Computed values

With scalar-relativistic ωB97M-V, we obtain for an isolated pair of neutral Pt and Hg atoms (lowest electronic state found, spin-unrestricted) (remark: unlike r2SCAN's) a net number of unpaired spins at a separation of 0.45 Å of 2.
With r2SCAN+rVV10, we obtain for the reaction [C2H5O]* + Ru(EtCp)2 → EtCp* + [C2H5O]Ru(EtCp) (Ru(EtCp)2 = bis(ethylcyclopentadienyl)ruthenium) at a full inhibitor layer of ethanol (bound by EtOH + OH* → C2H5O* + H2O; 5.6 per nm²) on Cu2O(100) with a bridging OH density of 5.6 nm⁻², as a model of the native oxide on Cu (1.43 nm² of surface per supercell) (remark: not checked against measurements; from a constrained structure, not a true saddle) an apparent barrier (transition state vs. separated reactants) of 5.05 eV and a reaction barrier from the adsorbed state of 5.61 eV.
With LAK on r2SCAN geometries, we obtain for an O atom (bonded to 1 In, 1 Ga and 1 Zn at 1.84 to 2.08 Å) in a-InGaZnO4 cooled at a rate of 270 × 10¹² K/s (non-defective cell, melt-quench realization 8) (remark: such values missed their lab check; a learned potential made the glass) a C_Q(¹⁷O) of 4.04 MHz.
Calculations on the reaction Ga(CH3)3(g) → Ga(CH3)2* + CH3* (dissociative adsorption; Ga(CH3)2 goes to the N atom and CH3 to the Ga atom) at two top atoms that surface each other across a trough (bare Ga and bare N) on clean GaN(10-10) (1.32 nm² cell) with ωB97M-V//r2SCAN+rVV10 (remark: r2SCAN+rVV10 missed its lab check on barriers) yield an energy barrier measured from the adsorbed state of 0.03 eV, an apparent activation energy (TS relative to the separated reactants) of -1.72 eV and a reverse barrier of 0.35 eV.
Calculations on gaseous SiPhF2 (name: difluoro(phenyl)silicon) with ωB97M-V//ωB97X-D3(BJ) yield a change in cation energy upon geometry optimization from the neutral structure of -1.30 eV and an anion energy change on optimisation from the neutral molecule's geometry of -0.68 eV.
Calculations on wurtzite ZnO (P63mc) (averaged over directions) with HSE06 (partly with r2SCAN force constants) + Boltzmann transport (3- and 4-phonon and isotope scattering) (remark: not checked against measurements) yield a κ_lat at 300 K with boundary scattering (L = 20 nm) of 11.0 W m⁻¹ K⁻¹, a κ_lat at 300 K with boundary scattering (L = 100 nm) of 22.6 W m⁻¹ K⁻¹ and a κ_lat at 300 K with boundary scattering (L = 1000 nm) of 39.4 W m⁻¹ K⁻¹.
Calculations on a C atom (bonded to 3 H and C; one of 3 alike) of gaseous triethylborane (BEt3) (isolated molecule) with r2SCAN+rVV10 yield a bond distance R(C–H) of 1.09 Å and a carbon–carbon bond length of 1.53 Å.
With rev-vdW-DF2, we obtain for the reaction Ru(C2H5)Cp(CO)2(g) + 6 H2(g) + NH3(g) → Ru(s) + HCN(g) + 2 CO(g) + 6 CH4(g) (remark: this method missed its lab check, putting depositions too far uphill) a reaction energy without zero-point or thermal corrections of -2.48 eV, a free energy change of the reaction at 200 °C, 1 bar of each gas of -3.04 eV, a free energy change of the reaction at 300 °C, 1 bar of each gas of -3.28 eV and a free energy change of the reaction at 400 °C, 1 bar of each gas of -3.49 eV.
With PBEsol on HSE06 geometries, we obtain for C on N's site in Si2N2O (Cmc21) (charge 0, spin 1/2, about C1 symmetry, nucleus: Si with 1 O at 1.63 Å, 2 N at 1.72 to 1.73 Å and 1 C at 1.80 Å, 1.8 Å from the atom with the most spin, mean of 2 alike) a spin-up minus spin-down electron count in the atom's Voronoi cell of 0.017 electrons.
Calculations on the CCCCC* → CCC* + C2* step on the Si-terminated IrSi(011) surface, indexed with b < a < c with harmonic transition-state theory on r2SCAN+rVV10//rev-vdW-DF2 (remark: the same calculation in rev-vdW-DF2 missed its lab check on barriers) yield a log10 k_fwd (s⁻¹) at 200 °C of -3.4, a log10 k_fwd (s⁻¹) at 300 °C of -0.7, a log10 k_fwd (s⁻¹) at 400 °C of 1.3 and a log10 of the reverse rate constant in s⁻¹ at 300 °C, per site at unit coverages of 4.4.
Calculations on the reaction Si-H* + PH3 → Si-PH2* + H2 on Si(110) covered by a monolayer of hydrogen (one atom bound to each uppermost Si) (1.25 nm² of surface per supercell) with r2SCAN+rVV10 (remark: not checked against measurements) yield a reaction energy from the separated reactants to the adsorbed products of -0.19 eV, a reaction energy to the fully separated products, referenced to the separated reactants of -0.17 eV and a desorption energy E_des of the gas-phase product of 0.03 eV.
Calculations on zinc- and hafnium-codoped wurtzite AlN, with 8.33% and 8.33% of cation sites occupied, respectively ((0001) film, equibiaxial strain -3%, one SQS realization, cell contents Al40Zn4Hf4N48) with r2SCAN+rVV10 (remark: not checked against measurements) yield a longitudinal wave velocity along the c axis at constant electric displacement of 9.61 km/s.
Calculations on benzoic acid adsorbed on clean copper (111) surface (0.88 nm² of surface per supercell) with r2SCAN+rVV10 yield a shortest oxygen–copper distance, from the molecule to the surface of 2.25 Å and a net Bader charge of the adsorbed molecule of -0.07 e.
Calculations on TiNBr3* → TiBr3* + N* on TiN(100) (N/Ti-terminated) with r2SCAN+rVV10//rev-vdW-DF2 (remark: this method puts whole depositions too far uphill) yield a reaction energy with each species adsorbed separately of 2.64 eV.
Calculations on Ge–O bond cleavage in Ge(OH)3-OGeH3 (a cluster model of GeO2) by F⁻ in aqueous solution (associative pathway, 3 additional explicit waters, etchant concentration 1 mol/L) with ωB97M-V/C-PCM//B3LYP-D4 (remark: this method missed its lab check; the change with temperature is unreliable) yield a lg(k/s⁻¹) per bond from Eyring theory at 80 °C and c(etchant) = 1 mol/L of 1.7.
Calculations on Ti-alloyed polar Pca2₁ ZrO2 with Ti on 18.8% of cation sites (zero external stress, one Zr26Ti6O64 SQS supercell, one domain, index 1 for the long axis and 3 for the polar axis, pointing along P relative to fluorite) with LDA (remark: not checked against measurements; functionals disagree widely) yield a piezoelectric stress constant e33 of -2.21 C m⁻².
Calculations on interstitial carbon near the interfaces of SiO2 on the polar basal faces of 4H-SiC (6.1 Å into the 4H-SiC from interface 2, the C face, (000-1), of 4H-SiC against SiO2, bonded to 1 C + 2 Si at charge +2, bonded to 4 Si at charge -2) with TASK (remark: one site in one model; shallow levels aren't counted; a lower state of another sort isn't counted; the defect moves or rebonds away from this site) yield an equilibrium charge state for E_F = E_VBM of 4H-SiC of 2 e and a stable charge state for E_F at the 4H-SiC conduction band minimum of -2 e.
Calculations on oxygen interstitial (O_i) in amorphous In-Ga oxide with In:Ga = 3:1 (site whose q = 0 relaxed structure is a peroxide, In–O distances 2.12 and 2.24 Å to one O and 2.20 and 2.28 Å to its partner, n-type limit with E_F at the CBM, ½O2 reservoir) with r²SCAN (remark: a learned potential made the glass; not checked against measurements, and a related check on crystals missed; a single hole may be bound too weakly; one site in one model) yield an energy required to form the defect in charge state -1 of 0.69 eV.
With transition-state theory on optB88-vdW//r2SCAN+rVV10, we obtain for HfCl4 adsorbed on a full inhibitor layer of acetylacetone (enol) (bound by Hacac → C5H7O2* + ½ H2; 2.7 per nm²), less one molecule per cell, on clean cobalt (0001) surface (supercell area 1.47 nm², p_gas = 10 Pa) (remark: not checked against measurements; with estimated vibrations) a log10 of the equilibrium fractional coverage by the intact molecule at 250 °C, ignoring reactions of 0.0.
With LDA, we obtain for the 8-formula-unit BaTiO3 perovskite supercell with 3 Zr substituted for Ti (one fully relaxed SQS supercell, Cm symmetry, a_pc ≤ b_pc ≤ c_pc) (remark: the same calculation in r2SCAN+rVV10 missed its lab check; the cell is polar, so this may be a frozen ferroelectric's response) an ω_soft (E ∥ a) of 131 cm^-1, a soft-mode frequency along the b axis of 119 cm^-1, a soft TO mode frequency for E ∥ c of 119 cm^-1, a proportion of the ionic dielectric response along a arising from the soft phonon of 0.54, a fraction of the b-axis ionic permittivity due to the soft mode of 0.25 and a soft-mode dielectric strength normalised to the sum over all polar phonons (E ∥ c) of 0.25.
With r2SCAN+rVV10, we obtain for the reaction Si-CH3 + H2 → Si-H + CH4 of one molecule with one Si-CH3 bond in hydrogenated a-SiCN containing 39 atom % H (Si36N22C28H54 supercell) (for cleavage of one typical Si–C bond of length 1.88 Å, Si center bound to 4 C, departing C bound to 3 H and 1 Si, angles at C of 107°, 113° and 115° to the bond) (remark: the glass is a bond-switching model; other bonds change too) a ZPE of the transition state minus that of the free gas and the empty glass of 0.12 eV.
Calculations on the reaction chain-C6* → CCCC* + C2* on Si-terminated C54-TiSi2(111) (chain-C6: a chain of bare carbon atoms) with rev-vdW-DF2 (remark: the surface itself rearranges) yield a transition-state C–C bond length for the bond being broken of 2.22 Å, a magnitude of the imaginary frequency at the transition state in the rigid-slab approximation of 274 cm^-1, a net Bader charge of the adsorbate at the transition state of -6.17 e and a ZPE difference between transition state and initial state of -0.08 eV.
With r2SCAN+rVV10, we obtain for Y-doped rocksalt Al0.67Sc0.33N with 2.08% of the cation sites substituted (fully relaxed, single Al31Sc16YN48 SQS) a N effective coordination number of 5.7 and a d_mean(N), bond length of 2.103 Å.
With r2SCAN-D4//ωB97X-D3(BJ), we obtain for the Al(NCO) + Cl⁻ channel of DEA to gaseous AlCl(NCO) (remark: not checked against measurements) a 0 K thermochemical threshold energy of -0.18 eV.